## tetragonal BiZr8(001) slab (I4/mmm), 8.4 Å thin film
SevenNet-l3i5 (machine-learned potential) results
surface energy σ: 0.9 J m⁻²

## Ni3Cu4 (C2/m)
MEAM (force field) results
G_VRH: 67.66 GPa
VRH Young's modulus: 178.1 GPa
polycrystalline Poisson's ratio ν (Hill average): 0.316
polycrystalline longitudinal sound velocity: 5.304 km/s
shear sound speed (polycrystalline): 2.750 km/s
Debye temperature derived from elastic moduli: 407.1 K

## NbRuP (Pnma), (001) surface, 3.6 Å film
LDA results
remark: doubtful: it includes the strain energy of another functional's geometry
surface energy σ: 2.9 J m⁻²

## HfNb2B4 (Immm), Ga substituting for B (9-fold site), 1 in 20
GGA-PBEsol results
substitution energy E_sub: 2.4 eV